Q: What does rSCAN give for a Sn_Pt^{×} center in cubic LiCdPtSn in F-43m, #216 (32-atom cell, chemical potentials of the pure elements) (remark: doubtful: it includes the strain energy of another functional's geometry)?
A: The formation energy is 2.75 eV.

Task: estimate the revTPSS result for a V_Mo^{×} center (site 2 of 2) in hexagonal MoAs in P6_3/mmc, #194 (Mo-rich limit, 32-atom supercell) (remark: doubtful: it includes the strain energy of another functional's geometry).
Answer: formation energy 0.44 eV

Q: What does PBE give for a V_Cd^{×} center in cubic perovskite CsCdF3 in Pm-3m, #221 (40-atom cell, chemical potentials of the pure elements) (remark: doubtful)?
A: The formation energy is 6.48 eV.

Q: What does r²SCAN give for a neutral Ge-on-Si antisite (next to 2 Ge and 8 Mo) in V2Mo8Ge3Si3 in C2 (32-atom cell, from the pure elements)?
A: The formation energy is 0.83 eV.

Q: What does r²SCAN give for a V_Mg^{×} center in orthorhombic MgCuP in Pnma, #62 (24-atom cell, chemical potentials of the pure elements)?
A: The formation energy is 1.72 eV.

Q: What does r²SCAN give for a Cu_Te^{×} center in tetragonal ordered CuIn0.5Ga0.5Te2 in I-4, #82 (32-atom cell, chemical potentials of the pure elements)?
A: The formation energy is 2.86 eV.

Task: estimate the PBE+D3(BJ) result for a V_Se^{×} center (next to 3 Ta) in trigonal TaSnSe4 in P-3m1, #164 (24-atom cell, chemical potentials of the pure elements).
Answer: formation energy 2.62 eV

Task: estimate the LDA result for a neutral I vacancy in LaOI in P4/nmm (24-atom cell, from the pure elements).
Answer: formation energy 4.13 eV

Task: estimate the LDA result for a Ge_Si^{×} center (next to 4 Si) in orthorhombic GeSi2 in Imm2, #44 (Si-rich limit, 30-atom supercell) (remark: doubtful: it includes the strain energy of another functional's geometry).
Answer: formation energy -0.01 eV

Task: estimate the PBEsol result for a neutral Ni vacancy (site 2 of 4) in FePtPd2Ni4 in Pmm2 (under -0.5% of biaxial strain in the (010) plane ({100} on the underlying tetragonal axes), 32-atom cell, from the pure elements).
Answer: formation energy 1.49 eV

Task: estimate the LDA result for a V_N^{×} center (site 3 of 6) in trigonal In5GaN6 in P3m1, #156 (36-atom cell, chemical potentials of the pure elements) (remark: doubtful: it includes the strain energy of another functional's geometry).
Answer: formation energy 2.33 eV

Q: What does LDA give for a V_S^{×} center in hexagonal Nb4C2PS in P-6m2, #187 (32-atom supercell at +2.4% equibiaxial strain parallel to (0001), pure elements as reservoirs) (remark: doubtful: it includes the strain energy of another functional's geometry)?
A: The formation energy is 3.50 eV.

Task: estimate the rVV10 result for a neutral O vacancy (site 2 of 3) in Mg6O5S in P2/m (24-atom cell, from the pure elements) (remark: doubtful: it includes the strain energy of another functional's geometry).
Answer: formation energy 7.04 eV

Q: What does RPBE give for a V_P^{×} center in hexagonal AlBNP in P-6m2, #187 (48-atom cell, chemical potentials of the pure elements) (remark: doubtful: it includes the strain energy of another functional's geometry)?
A: The formation energy is 4.99 eV.

Task: estimate the RPBE result for a V_Si^{×} center in rhombohedral HfSiC2 in R3m, #160 (28-atom cell, chemical potentials of the pure elements) (remark: doubtful: it includes the strain energy of another functional's geometry).
Answer: formation energy 6.36 eV

Task: estimate the r2SCAN+SOC result for a N_C^{×} center in rhombohedral TiTaCN in R3m, #160 (28-atom cell, chemical potentials of the pure elements) (remark: doubtful: it includes the strain energy of another functional's geometry).
Answer: formation energy -1.04 eV

Q: What does PBE+D3 give for a neutral Sb-on-As antisite in GaAl2AsSb2 in Cm (30-atom cell, from the pure elements) (remark: doubtful: it includes the strain energy of another functional's geometry)?
A: The formation energy is 0.61 eV.

Task: estimate the SevenNet-0 (machine-learned potential) result for a V_Ti^{×} center in a sheet of ordered Hf0.5Ti0.5Te2 (36-atom cell, chemical potentials of the pure elements).
Answer: formation energy 2.68 eV

Task: estimate the r2SCAN+D3(BJ)-ATM result for a V_Ti^{×} center in triclinic TiNbCN in P-1, #2 (32-atom cell, chemical potentials of the pure elements) (remark: doubtful: it includes the strain energy of another functional's geometry).
Answer: formation energy 4.51 eV

Q: What does SCAN give for an As_P^{×} center (site 5 of 5) in monoclinic B6P5As in Cm, #8 (36-atom cell, chemical potentials of the pure elements) (remark: doubtful: it includes the strain energy of another functional's geometry)?
A: The formation energy is 0.88 eV.

Q: What does LDA give for a Mg_Si^{×} center in spinel Mg2SiO4 (56-atom cell, chemical potentials of the pure elements) (remark: doubtful: it includes the strain energy of another functional's geometry)?
A: The formation energy is 6.54 eV.

Task: estimate the PET-OMat-S (machine-learned potential) result for a neutral Al-on-Ru antisite in RuNiAl2 in P4/mmm (32-atom cell, from the pure elements).
Answer: formation energy 1.32 eV

Q: What does r²SCAN give for a V_Na^{×} center in tetragonal Na4Li2MnCl8 in I4/mmm, #139 (30-atom cell, chemical potentials of the pure elements) (remark: doubtful: it includes the strain energy of another functional's geometry)?
A: The formation energy is 3.99 eV.

Q: What does BLYP give for a V_Sr^{×} center in tetragonal SrSnP in P4/nmm, #129 (24-atom cell, chemical potentials of the pure elements) (remark: doubtful: it includes the strain energy of another functional's geometry)?
A: The formation energy is 3.72 eV.